Task: estimate the HSE06 result for the (110) surface of MnCo2Ga3 [P4/mmm] (7.8 Å film).
Answer: density of states N(E) averaged over approximately EF ± 0.2 eV 0.220 states/eV per atom, spin polarisation near the Fermi level 1.22 % and largest on-site spin moment 4.019 μB

Q: What does rMGGAC give for a film, in (110) orientation, of WRh (approximately 8 Å thick, {100} in cubic notation, with iridium replacing the outermost rhodium)?
A: The density of states N(E) averaged over approximately EF ± 0.2 eV is 0.931 states/eV per atom.

Task: estimate the r2SCAN result for the (001) face of orthorhombic Rh₂Ni₃ [Immm, #71] (6.4 Å thick).
Answer: surface energy per unit area 2.27 J m-2

Task: estimate the PBEsol result for the (10-10) face of hexagonal Hf₃RhCo₂Al₃ [P-62m, #189] (17.8 Å thick).
Answer: density of states N(E) averaged over approximately EF ± 0.2 eV 0.719 states/eV per atom

Q: What does PBEsol give for monoclinic Ru₂BiPb₃ [C2/m, #12]?
A: The volume per atom is 24.4 Å3/atom.

Task: estimate the TM result for hexagonal LaZrNi₄Ga₂ [P-6m2, #187].
Answer: density of states N(E) averaged over approximately EF ± 0.4 eV 0.693 states/eV per atom

Task: estimate the PBEsol result for the (110) face of tetragonal GeSiC [I4₁md, #109] (4.7 Å thick).
Answer: calculated Eg 0.73 eV

Q: What does PBEsol give for C substituting for As in BaPdAsO5 [C2/c] (1 in 4) (remark: doubtful: the moment doesn't fit the electron count, so bands are partly filled on this k-mesh)?
A: The cell spin magnetic moment is 1.667 μB and the largest on-site spin moment is 0.350 μB.

Task: estimate the PBEsol result for Al substituting for Fe in FePdNi2N [P4/mmm] (1 in 6).
Answer: substitutional energy -1.42 eV

Task: estimate the PBEsol result for AcGaF6 [R-3m].
Answer: B0 108 GPa

Task: estimate the r2SCAN result for a Re_Si center in tetragonal silicon disulfide (1-in-8 replacement).
Answer: strong-absorption onset (α = 10 μm⁻¹) 2.860 eV, spectral reflectance at 589 nm 18.95 %, refractive index n (λ = 589 nm) 2.542, imaginary refractive index (589 nm) 0.011, refractive index n (λ = 193 nm) 2.498 and imaginary refractive index (193 nm) 1.625

Task: estimate the PBEsol result for rhombohedral Cs₄Na₄Tl₄Bi₃Sb [R3m, #160] (remark: doubtful: the gap is so narrow that the bands may be inverted).
Answer: conduction-band effective mass 0.28 m_e